Computed values

With r²SCAN+SOC, we obtain for RuIn2 (I4/mcm) (on the lattice of RuSn2) a DOS near E_F (about ±0.4 eV) of 0.513 states/eV per atom. With DFT-r2SCAN, we obtain for AsGa3PSb (P3m1) a calculated band gap of 0.00 eV.